Computed values

Task: estimate the rev-vdW-DF2//r2SCAN+rVV10 result for bis(ethylcyclopentadienyl)ruthenium adsorbed on a full inhibitor layer of benzotriazole (bound by benzotriazole + NH2* → C6H4N3* + NH3; 3.4 per nm²), less one molecule per cell, on a-Si3N4 with 4.3 NH2/nm² and 4.3 NH/nm² (lateral cell area: 1.16 nm²) (remark: not checked against measurements; one patch of a glass that a learned potential made; the slab has a lower form).
Answer: adsorption energy of the intact molecule, negative when bound -0.94 eV

Task: estimate the rev-vdW-DF2//r2SCAN+rVV10 result for tricarbonyl(1,3-cyclohexadiene)ruthenium adsorbed on a full inhibitor layer of aniline (bound by aniline → C6H6N* + ½ H2; 1.9 per nm²) on pristine Ru(0001) (lateral cell area: 1.57 nm²) (remark: not checked against measurements).
Answer: adsorption energy of the intact molecule, negative when bound -0.74 eV

Task: estimate the rev-vdW-DF2//r2SCAN+rVV10 result for MoOCl4 adsorbed on a full inhibitor layer of butanethiol (bound by BuSH → C4H9* + S* + ½ H2; 2.7 per nm²) on pristine W(110) (lateral cell area: 1.48 nm²) (remark: not checked against measurements; the inhibitors move aside, over an unknown barrier).
Answer: adsorption energy of the intact molecule, negative when bound -2.00 eV

Q: What does rev-vdW-DF2//r2SCAN+rVV10 give for tetrakis(dimethylamido)titanium adsorbed on OH-terminated amorphous SiO2 (4.1 OH nm⁻²) (lateral cell area: 1.45 nm²) (remark: not checked against measurements; one patch of a glass that a learned potential made; the slab has a lower form)?
A: The adsorption energy of the intact molecule, negative when bound is -1.15 eV.

Task: estimate the HSE06-D3(BJ)//r2SCAN+rVV10 result for aniline adsorbed on hydroxylated monoclinic HfO2(-111), with 2.3 terminal OH and 2.3 bridging OH per nm² (1.31 nm² cell) (remark: not checked against measurements).
Answer: adsorption energy of the intact molecule, negative when bound -1.76 eV

Task: estimate the optB88-vdW//r2SCAN+rVV10 result for MoO2Cl2 adsorbed on a full inhibitor layer of butyl(dimethylamino)dimethylsilane (bound by SiMe2(nBu)(NMe2) + H* → SiC6H15* + C2H7N; 2.7 per nm²) on OH-terminated amorphous Al2O3 (7.2 OH nm⁻²) (lateral cell area: 1.11 nm²) (remark: not checked against measurements; one patch of a glass that a learned potential made; the slab has a lower form).
Answer: adsorption energy of the intact molecule, negative when bound -0.57 eV